formula	system	theory	remark	result
hydrolytic Si–N scission mediated by aqueous HF in a Si(NHSiH$_3$)$_2$(OH)-NHSiH$_3$ cluster representing silicon nitride	explicit solvation by 3 further H2O, 1 mol dm⁻³ etchant, by an associative mechanism	r2SCAN-D4/SMD//B3LYP-D4	this method missed its lab check; in ωB97M-V/SMD it lies below a neighboring minimum, so is no barrier from that side	Gibbs energy of the second transition state relative to the separated reactants (Si-N breaks and H transfer, 25 °C) 37.9 kJ/mol
Si-O bond-breaking step for hydrogen silsesquioxane (cluster model SiH(OH)$_2$-OSiH$_3$) reacting with HF in water	explicit solvation by 3 further H2O, 1 mol dm⁻³ etchant, by an associative mechanism	ωB97M-V/C-PCM//B3LYP-D4	this method missed its lab check; in ωB97M-V/SMD it lies below a neighboring minimum, so is no barrier from that side	Gibbs energy of the second transition state relative to the separated reactants (H transfer, 25 °C) 42.6 kJ/mol; Gibbs energy of the third transition state relative to the separated reactants (Si-O breaks, 25 °C) 32.8 kJ/mol
the aqueous cleavage of the Zn-O bond of Zn(OH)(H2O)2-OZn(OH)(H2O)2 (a cluster model of an oxide of In, Ga, Zn or Sn, such as IGZO or ITO) by H2PO4⁻	3 further explicit waters, etchant at 1 mol/L, a path on which the metal first binds the new group	ωB97M-V/C-PCM//B3LYP-D4	this method missed its lab check; no saddle was found, so a constrained structure stands in for it; includes the metal's uptake of water; the metal may hold too few waters; forms with a further bridge, which can be much lower, were left out	Gibbs energy of the second transition state relative to the separated reactants (Zn-O forms, 25 °C) -11.6 kJ/mol
Si–O bond cleavage in Si(OH)F$_2$-OSiH$_3$ (a cluster model of SiO$_2$) by HF in aqueous solution	explicit solvation by 3 further H2O, 1 mol dm⁻³ etchant, by an associative mechanism	LC-ωPBE-D3(BJ)/SMD//B3LYP-D4	this method missed its lab check; in ωB97M-V/SMD it lies below a neighboring minimum, so is no barrier from that side	Gibbs energy of the second transition state relative to the separated reactants (H transfer, 25 °C) 27.0 kJ/mol